Calculated properties

## CaAcSi2 [Pmmn]
r²SCAN results
remark: the magnetic order is undecided
net magnetization: 0.14 Bohr magnetons per atom

## Sc3Si5/Si interface with 1/3 ML In in plane 1 and a doping concentration of 3 × 10²⁰ cm⁻³
GGA-PBEsol results
interface separation work (W_sep): 2.79 J/m²
depth of the Fermi energy within the bands of the slab itself: 0.00 eV

## Na-doped SnSe (10^19.7 cm⁻³) grown at 700 °C with an anion share of 0.9
VASP (PBEsol with hybrid band edges) results
decimal logarithm of the hole number density per cubic centimetre: 19.82
compensating charge density (log10 of the value in cm⁻³): 15.99
decimal logarithm of the solubility in atoms per cubic centimetre: 20.41
thermodynamic supersaturation: -0.293 eV

## K3Sb (potassium antimonide) [#194]
r2SCAN+rVV10 results
mass per unit volume: 2.36 g/cm^3
formation energy with respect to competing phases: -67 meV atom⁻¹
cohesive energy: 1.94 eV atom⁻¹
measured: density 2.35 g/cm³ (Na3As type)

## MgGaCl3 [R-3]
a fit to the RPA's screening (on r2SCAN's bands) results
inverse screening length μ: 1.20 Å⁻¹

## (11-21) W2CO2 surface [#187]
r²SCAN results
remark: perhaps lowered by a distortion
E_surf: 3.14 J/m²

## LaPtGeSi2 [Imm2]
r²SCAN results
formation energy per atom: -0.84 eV atom⁻¹

## (010) CsBa2Au3 surface [#63]
GGA-PBE results
E_surf: 0.04 J/m²

## SrIn2Bi2 [P63/mmc]
HSE results
theoretical electronic band gap: 0.00 eV

## AcThB2C2 [#2]
r²SCAN results
formation energy per atom: -0.44 eV atom⁻¹

## RaAuAs [P-6m2], (11-20) surface
r2SCAN+rVV10 results
E_surf: 0.79 J/m²

## GaAs, doped with 10^20 cm⁻³ Be, grown at 900 °C with anion share 0.4
VASP (PBEsol with hybrid band edges) results
remark: in holes, at the solubility limit
base-10 logarithm of the doping limit per cm³: 19.99

## TiN: the TiN(001) surface with 3 O added, structure 382420
r²SCAN results
net change in energy since the start: -0.79 eV

## SnS, doped with 10^17 cm⁻³ Ag, grown at 300 °C with anion share 1
VASP (PBEsol with hybrid band edges) results
remark: an upper limit
compensating charge density (log10 of the value in cm⁻³): 12

## Cl–Si(O)(O)–Si–Br dimers
GGA-PBE results
strain and steric energy: 0.93 eV per dimer
ionisation energy: 5.53 eV

## Ge, doped with 10^20.12 cm⁻³ Ga, grown at 600 °C
VASP (PBEsol with hybrid band edges) results
remark: in holes, at the solubility limit
base-10 logarithm of the doping limit per cm³: 20.39

## Zr2Co2In [#127]
r²SCAN results
formation energy per atom: -0.35 eV atom⁻¹

## (10-11) ZnAl2Rh2O7 surface [#160]
r²SCAN results
remark: may be polar
E_surf: 2.05 J/m²

## (10-12) LaY surface [#194]
GGA-PBE results
E_surf: 0.84 J/m²

## Cs2LiAlCl6 [Fm-3m]
HSE results
theoretical minimum direct energy gap: 5.39 eV

## Si, doped with 10^20.02 cm⁻³ B, grown at 775 °C
HSE (25% exact exchange in Si, 33% in Ge) defect energies with mass action results
decimal logarithm of the hole number density per cubic centimetre: 20.02
thermodynamic supersaturation: 0.577 eV

## HfNF [#43]
r²SCAN results
net magnetization: 0.00 Bohr magnetons per atom

## NaTl2CoCl6 [Fm-3m]
r2SCAN+rVV10 results
mass per unit volume: 4.95 g/cm^3
formation energy with respect to competing phases: 40 meV atom⁻¹
cohesive energy: 3.16 eV atom⁻¹

## three-coordinate oxygen vacancy neighboring scandium in the polar HfO2 polymorph at a relative chemical potential Δμ(O) of −2 eV
VASP (PBEsol, Makov-Payne) results
thermal depth of the first trapped electron: 1.46 eV
first-electron relaxation energy: 0.993 eV
E_bind: 0.926 eV

## Pd3Au on Pt-covered Ru(0001)
RPBE results
normalized first moment of the d-projected DOS: -1.99 eV
minimum energy change for swapping with a second-layer atom: 0.11 eV

## TlCuO [#119]
r²SCAN results
ion-clamped dielectric constant (r²SCAN): 9.22

## Ba3As2 (barium arsenide) [#63]
HSE results
theoretical electronic band gap: 0.07 eV

## BiAsO4 [I41/a]
r2SCAN with spin-orbit coupling results
r²SCAN spin-splitting energy ΔE at the VBM: 0.000 meV
r2SCAN Rashba coefficient α_R at the valence band maximum: 0.00 eV Å
r²SCAN spin-splitting energy ΔE at the CBM: 0.000 meV
r2SCAN Rashba coefficient α_R at the CBM: 0.00 eV Å
ΔE_valley (VBM, r2SCAN): 0.000 meV

## Ni3Ge with 5% V substituted for Ge
GGA-PBE results
APB energy on the glide plane: 426 mJ/m²
energy per unit area of an APB on the cross-slip plane: 343 mJ/m²
solute-induced Δa/a₀: -0.132 %
site exchange energy E_ex: 2.06 eV

## RbSiN2H [#64]
r2SCAN+rVV10 results
atomic volume: 13.3 Å3/atom

## Li5O2(OH) [P21/m]
r²SCAN results
theoretical minimum direct energy gap: 4.37 eV

## ZnIn2Ga2O7 [P63mc]
r²SCAN results
mass per unit volume: 6.53 g/cm^3
formation energy with respect to competing phases: 28 meV atom⁻¹
cohesive energy: 4.57 eV atom⁻¹